Formula  Space group  Method  Result
Sc₂H  P3̄m1  DFT (PBE)  maximum local magnetic moment 0.27 μB; net magnetization 0.10 T; abs((N_↑ − N_↓)/(N_↑ + N_↓)) at EF 54 %; energy advantage of parallel spin alignment over the best alternative arrangement 1 meV per magnetic atom
Li₃Sc₃Nb₂C₄  P3̄m1  DFT (r2SCAN)  maximum local magnetic moment 0.12 μB; net magnetization 0.06 T; abs((N_↑ − N_↓)/(N_↑ + N_↓)) at EF 2 %